* LaNiO3 [R-3c]: r2SCAN+U+rVV10 ΔE_f -2.49 eV/atom
* orthorhombic AgCsPo [Cmcm, orthorhombic]: DFT-PBE ΔE_f -0.49 eV/atom
* hexagonal ZrNi2Si [P63/mmc, hexagonal]: DFT-PBE ΔE_f -0.74 eV/atom
* orthorhombic SrI2 (strontium iodide) [Pca21, orthorhombic]: r2SCAN+rVV10 ΔE_f -1.93 eV/atom; vs experimental value: SrI2 (Pbca): formation enthalpy -135.5 kcal/mol (298 K)